hexagonal W₃VSe₈ (space group P-6m2), (10-10)-plane biaxial strain: +1.6%
functional: HSE06+D3(BJ)
maximum local spin moment: 1.288 μ_B